HSE06 on r2SCAN geometries gives an O atom (neighbours Zn at 1.89 Å (which has 3 O), Zn at 1.94 Å (3 O), Zn at 1.99 Å (4 O), In at 2.23 Å (6 O); 3.45 Å from the defect) at an O vacancy (charge +2; the missing O was bonded to 4 Zn; nearest metals Zn at 2.1 Å, Zn at 2.5 Å, Zn at 2.6 Å, Zn at 2.7 Å and Zn at 3.7 Å) in amorphous In-Zn oxide (In:Zn = 1:5) (remark: such values missed their lab check; a learned potential made the glass; includes a lasting rearrangement of the glass) an electric quadrupole coupling constant C_Q of the O-17 nucleus of 2.84 MHz and an electric field gradient asymmetry parameter of 0.35.

RPBE-D3//r2SCAN+rVV10 gives SiCl2 adsorbed on Si(100)-(2×1), with one Cl on each dimer atom (coverage 0.85 per nm², intact) (remark: not checked against measurements; at best metastable, as a reacted form is lower in r2SCAN+rVV10) an energy of adsorption, negative when adsorption is favorable of -0.25 eV.

r2SCAN-D4/SMD//B3LYP-D4 gives the aqueous cleavage of the Si-O bond of Si(OH)3-OSiH3 (a cluster model of SiO2) by HF2⁻ (no further explicit waters, etchant at 1 mol/L, associative path) (remark: this method missed its lab check; with so few waters the separated reactants lie too high, so the etchant seems too reactive) a G(reactant complex) − G(separated reactants) at 25 °C of -15.2 kJ mol⁻¹, a ΔG‡(TS1) vs. separated reactants (Si–F formation, 25 °C) of 22.1 kJ mol⁻¹, a relative Gibbs energy of the intermediate adduct (25 °C, separated reactants taken as zero) of 7.9 kJ mol⁻¹, a Gibbs free energy of TS2 (Si–O bond cleavage with H transfer) relative to the separated reactants at 25 °C of 19.6 kJ mol⁻¹ and a Gibbs free energy of the product complex relative to the separated reactants at 25 °C of -18.3 kJ mol⁻¹.

r2SCAN predicts that a pair of substitutional W and P atoms on the Cu sublattice of copper (Cu) (Fm-3m) (separated by 3.62 Å, their lattice sites by 3.57 Å, 4 host atoms adjacent to both, 108-site supercell) has a nearest P–Cu separation of 2.52 Å and an off-centre shift of phosphorus relative to its lattice site of 0.01 Å.

transition-state theory on r2SCAN+rVV10 predicts that the reaction BH3(g) → BH2* + H* (dissociative adsorption) at neighbouring atoms of two dimers in one row (bare Ge and bare Ge) on clean Ge(001)-(2×1) surface (2.56 nm² slab cell) (remark: this method missed its lab check on barriers) has a log10 k_ads→TS (k in s⁻¹) at 300 °C of 7.2, a log10 k_ads→TS (k in s⁻¹) at 400 °C of 8.1 and a log10 k_ads→TS (k in s⁻¹) at 500 °C of 8.8.

r2SCAN with HSE06 band edges predicts that Si on B's site in cubic BAs (F-43m) (remark: a further charge may be stable; this method missed its lab check) has a highest thermodynamically stable charge state of 1 e and a lowest stable net charge of 0.00 e.

r2SCAN with HSE06 band edges gives a gadolinium atom occupying a magnesium lattice site in magnesium oxide (MgO) (growth conditions chosen to minimise the dopant's formation energy, chemical potentials of -0.45 eV (Gd) and 0 eV (Mg) referenced to the elements) (remark: the guest's 4f shell is frozen; not checked against measurements) a formation energy (charge +1, Fermi level at VBM) of -2.42 eV and a formation energy (EF = Eg/2) of 0.85 eV.

r2SCAN-D4//ωB97X-D3(BJ) gives the electron-attachment-induced cleavage of vapor-phase CoClBr into neutral CoCl and the atomic bromine anion (remark: not checked against measurements) a thermochemical threshold Eth(0 K) of 0.47 eV.

HSE06 on r2SCAN geometries gives an In atom (bonded to 5 O at 2.04 to 2.21 Å) in amorphous indium gallium zinc oxide with an atomic ratio of In:Ga:Zn = 3:1:2 (defect-free, melt-quenched sample 6) (remark: such values missed their lab check, which had only other elements; a learned potential made the glass) a ¹¹⁵In quadrupolar coupling constant C_Q of -355 MHz.

ωB97M(2) with measured sublimation enthalpies and rev-vdW-DF2's formation energy of the solid gives the reaction 6 Pt(CH2CHCH2)2(g) + 5 SiH3N(CH3)2(g) → Pt6Si5(s) + 12 CH3CHCH2(g) + 4 HN(CH3)2(g) + CH3NCH2(g) (remark: the same calculation in ωB97M-V missed its lab check) a reaction enthalpy at 298 K of -16.42 eV.

HSE06 (partly with r2SCAN force constants) + T-matrix and Boltzmann transport predicts that Au on Ge's site in zinc-blende GeSi (F-43m) (ordered model, charge -1, no free-carrier scattering, 1e20 defects/cm³) (remark: the same calculation in r2SCAN missed its lab check on dopants that give free carriers; rough, as its electronic state depends on the k-points; the real, disordered material conducts heat much less well; the force constants are rough) has a suppression of the phonon thermal conductivity at 300 K of 79 % and a thermal resistivity increment ΔW (300 K) of 28 m K/kW.

harmonic transition-state theory on optB88-vdW//rev-vdW-DF2 gives the reaction SiCl3N(C(CH3)(NCH(CH3)2))(CH(CH3)2)* → SiCl2N(C(CH3)(NCH(CH3)2))(CH(CH3)2)* + Cl* on Ni/Si-terminated NiSi(111) (remark: the same calculation in rev-vdW-DF2 missed its lab check on barriers; a lower, chelated state may have been missed) a log10 of the forward rate coefficient in s⁻¹ at 200 °C of 5.9, a log10 of the forward rate coefficient in s⁻¹ at 300 °C of 7.0 and a log10 of the forward rate coefficient in s⁻¹ at 400 °C of 7.8.

r2SCAN + transition-state theory with a kT/h prefactor gives a Si dangling bond (backed by three O) near the interface of SiO2 on Si(001) under 1.5% biaxial tension (3.6 Å into the amorphous SiO2 from interface 2, total charge 0, reaction: Si• + H2 → Si-H + H) (remark: one path at one site in one model; the same calculation in HSE06 missed its lab check) a log10 kf (kf in s⁻¹, ZPE-corrected) at 125 °C of 8.5 and a log10 kf (kf in s⁻¹, ZPE-corrected) at 400 °C of 10.5.

CCSD(T)//PBE0-D3(BJ) predicts that the gas-phase reaction TiF2Cl2 → TiF2Cl + Cl has a BDE_298 of 379.4 kJ mol⁻¹.

r2SCAN with a full core hole predicts that an O atom (of a hydroxyl; neighbours Zn at 2.08 Å (which has 5 O), Zn at 2.11 Å (4 O), In at 2.19 Å (5 O); H at 0.975 Å; 0.98 Å from the defect) at interstitial H (charge +1; as a hydroxyl; nearest metals Zn at 2.5 Å, Zn at 2.5 Å, In at 2.7 Å, Ga at 3.0 Å and Ga at 3.0 Å) in a-InGaZnO4 cooled at a rate of 270 × 10¹² K/s (remark: such values missed their lab check; a learned potential made the glass) has an O K-edge XANES onset shift (same atom, with defect minus without) of 2.45 eV and an E_centroid(with defect) − E_centroid(without defect) for the same atom's O K-edge absorption of 0.61 eV.

PBE0-D3(BJ) gives gaseous Ir(EtCp)(CO)2 a minimum centre–ligand Ir–C bond length of 1.841 Å, a length of the longest bond between the Ir center and a ligand C atom of 2.301 Å, an IAO atomic charge at the Ir centre of 0.62 e and a Bader atomic charge at the Ir centre of 0.54 e.